Calculated properties

crystal, case, functional, remark, result
α-cristobalite SiO2(101) with 4.9 single silanols per nm², "surface O atom (bonded to Si, and to Ir of the adsorbate; 0.4 Å below the adsorbate-free surface's top heavy atom) beside the adsorbed product of the step O-H* + Ir(MeCp)(chd) → O-Ir(chd)* + MeCpH (chd = 1,3-cyclohexadiene), coverage 0.61 per nm²", HSE06 ΔSCF on r2SCAN+rVV10 geometries, "its lab check passed, but had no case like this; the product may have lower forms", "EB(O 1s) (adsorbate-free surface E_vac = 0, calibrated to one experimental line) 536.75 eV; binding energy offset of the oxygen 1s photoemission peak from the substrate's own peak -1.20 eV"
am-HfO2 with a surface F concentration of 6.7 at./nm², "surface Hf atom (bonded to 5 O and F, and to F of the adsorbate; 3.1 Å below the adsorbate-free surface's top heavy atom) beside intact adsorbed BF3, coverage 0.84 per nm²", HSE06 ΔSCF on r2SCAN+rVV10 geometries, "its lab check passed, but had no case like this; one small patch, and a learned potential made the glass; the surface is metastable, as it has a lower form; less sure for a transition metal in a compound", binding energy offset of the hafnium 4f7/2 photoemission peak from the substrate's own peak 0.95 eV